C1 Ga1 Mo2 (R3m, rhombohedral) by TPSS => density of states N(E) averaged over approximately EF ± 0.2 eV 0.539 states/eV per atom, mean carrier speed at the Fermi energy 4.431 10⁵ m/s
NiAs-type aluminium arsenide (P63/mmc, hexagonal), uniaxial [0001] strain of +1% by AM05 => density of states N(E) averaged over approximately EF ± 0.2 eV 0.216 states/eV per atom, mean carrier speed at the Fermi energy 6.387 10⁵ m/s, strain energy Es 0.315 meV per atom, σ_uniaxial (tensile > 0) 0.901 GPa
Mo3 Nb1 Ta1 W1 (Pm, monoclinic), using the TaNbWRu3 cell parameters by DFT (PBEsol) => density of states N(E) averaged over approximately EF ± 0.2 eV 0.506 states/eV per atom, isotropically averaged Drude plasma energy 7.934 eV, orientation-averaged ρλ product 7.081 10⁻¹⁶ Ω m²
As2 Ba1 Pt2 (I4/mmm, tetragonal) by HISS => density of states N(E) averaged over approximately EF ± 0.2 eV 0.368 states/eV per atom